First-principles data

At the DFT-r2SCAN level, CsNO3 (P31) shows a B/G of 1.96, a P-wave velocity VP of 3.07 km/s, a sound velocity vT (shear mode) of 1.70 km/s, an average acoustic velocity of 1.89 km/s, a Debye temp. of 216 K and a κL,min of 0.53 W m⁻¹ K⁻¹.
According to DFT-r2SCAN, Y3NiGa10 (Pmmm) has an Y 4d projected DOS at the Fermi level (states/eV per Y atom) of 0.47, a Ni 3d projected DOS at the Fermi level (states/eV per Ni atom) of 0.16, a Ga 4s projected DOS at the Fermi level (states/eV per Ga atom) of 0.020 and a Ga 4p projected DOS at the Fermi level (states/eV per Ga atom) of 0.12.